DFT results

A (010) film of LaCo2Zn5 (~7 Å thick, indexed on the ordered crystal's axes, outermost Zn replaced by Cd) was studied in vdW-DF-cx, where its average DOS within approximately ±0.2 eV of the Fermi level equals 0.622 states/eV per atom.

Within DFT (LDA), Mn3Fe4 (100) [C2/m] (8.0 Å thick film) is found to have a magnetic moment of 1.80 μB per atom.

Within rev-vdW-DF2, La2Pd6Zn (10-10) [P-3m1] (9.9 Å thick film) is found to have an electron work function of 3.46 eV.

RbScGeCl6 (11-20) [P312] (10.0 Å thick film) was studied in hybrid DFT (HSE06), where its ionisation energy equals 7.41 eV.

CuIrS2 (100) [C2/m] (5.8 Å thick film) was studied in PET-OMAD-S (machine-learned potential) (remark: doubtful: the cells may differ in a second way, such as a distortion that only some of them made, so their differences needn't come from the stated change), where its surface energy σ equals 0.95 J m⁻².

Within HSEsol, neutral He in an interstitial position (He_i) in AcZn2PN4 [I-42m] (32-atom host supercell) is found to have a computed max. energy gap near EF of 2.732 eV and a computed HOMO-LUMO gap of 2.732 eV.

Within hybrid DFT (HSE06), Y2Al3Si2 (100) [C2/m] (5.0 Å thick film) is found to have an electron work function of 3.65 eV.

Al2GaTe3 [C2/m] was studied in DFT (r2SCAN), where its avg. distance from Al to its 6 NNs equals 2.903 angstrom.

Within PET-OMat-S (machine-learned potential), Fe4Co5 (100) [I4/mmm] (8.4 Å thick film) is found to have a surface energy σ of 2.63 J m⁻².

Within DFT (r2SCAN), YTiNbIr2 (100) [I-4m2] (6.5 Å thick film) is found to have an average DOS within approximately ±0.2 eV of the Fermi level of 1.006 states/eV per atom.

Within hybrid DFT (HSE06), ScRu2P2 (100) [I4/mmm] (7.9 Å thick film) is found to have an electron work function of 4.51 eV.

Co2Ni2GeSi3 (110) [Fmm2] (11.0 Å thick film) was studied in BEEF-vdW (remark: doubtful), where its spin polarization around the Fermi energy equals -15.09 %.